A (211) slab of V$_3$Ru$_8$Al$_3$Sn$_2$ (Pm-3m) was studied in r2SCAN+rVV10, where its work function φ equals 4.52 eV. Within r2SCAN, BiTe (bismuth monotelluride) (R-3m) (wavelength: 633, thickness: 10) is found to have a CIELAB yellow-blue coordinate b* of -5, a chroma C* of 5, a flat-surface absorptance averaged over the solar spectrum of 41 %, a visible light transmission (VLT) at 10 nm film thickness of 9 %, an energy width of the hyperbolic regime of 0.00 eV and a ΔR between polarizations at 633 nm of 4 points. Within r2SCAN+rVV10, a (001) slab of RhO$_2$ (rhodium(IV) oxide) (Pnma) is found to have a work function φ of 6.60 eV. Within r2SCAN, Ba$_2$Si (dibarium silicide) (P-62m) is found to have a volume per atom of 38.2 A^3/atom. Within r2SCAN, a (011) slab of La$_8$AuGaAl$_6$O$_{24}$ (P-1) is found to have a surface energy of 1.12 J/m2. Ti$_3$Au$_2$ZnAl$_6$ (P4/mmm) was studied in r2SCAN+rVV10, where its formation enthalpy equals -0.49 eV atom⁻¹. Within r2SCAN, L12 vanadium trialuminide is found to have a K$_0$ of 102 GPa. Within PBEsol, FeSi-type PtGa is found to have a volume per atom of 14.7 A^3/atom.